Crystal & Symmetry & Functional & Remark & B/G & Longitudinal sound velocity v$_{L}$ [km s⁻¹] & v$_{t}$ [km s⁻¹] & Average elastic wave velocity v$_{m}$ [km s⁻¹] & Debye temperature [K] & κ$_{min}$ [W/(m K)] \\
\hline
CdSnSbAs & R3m, rhombohedral & r2SCAN+rVV10 & metallic, and in good metals electrons carry most of the heat & 2.47 & 3.56 & 1.83 & 2.04 & 194 & 0.41 \\
Mg$_{5}$TiPt$_{6}$ & Immm, orthorhombic & r²SCAN & metallic, and in good metals electrons carry most of the heat & 2.18 & 4.44 & 2.37 & 2.65 & 316 & 0.82 \\